Computed values

Within HSE06, SrErAl3SiO3N4 (P63mc) (remark: 4f levels left out) is found to have a calculated bandgap of 3.56 eV.
Within ensemble Monte Carlo (on r2SCAN's valleys corrected by HSE06), AgInSnSe4 (No. 82) (bands: hse06, direction: fastest, kelvin: 300, field: 100, length: 50) is found to have a maximum electron drift velocity of 1.35 10⁷ cm/s, a field strength at which the electron drift velocity rises to 90% of its maximum of 14 kV/cm, an electron peak-velocity field of 19 kV/cm, a (v_peak − v_d(2E_peak))/v_peak for electrons of 26 %, a drift velocity of electrons in an electric field of 100 kV/cm of 0.62 10⁷ cm/s and an average electron energy at 100 kV/cm of 0.655 eV.